Task: estimate the PBEsol result for TaV3Co4Ge4 in Cc.
Answer: atomic volume 12.8 A^3/atom

Task: estimate the PET-OMat-S (machine-learned potential) result for MnPd$_{11}$ in Immm, No. 71 (remark: not the ground state; without LO-TO splitting).
Answer: highest optical phonon frequency at Γ 205 cm⁻¹